Computed values

the reaction SiH2I2* → SiHI2* + H* on Si-terminated NbSi2(10-12) precovered with 13.7 Si per nm², 1.53 nm² cell / rev-vdW-DF2 (remark: the layer has a lower arrangement that the search missed) / Si–H distance in the transition state, breaking bond 1.66 Å / absolute value of the transition-state imaginary frequency, frozen slab 102 cm-1 / Bader charge on the adsorbate in the transition state (net) -0.28 e / zero-point energy contribution to the forward activation barrier -0.09 eV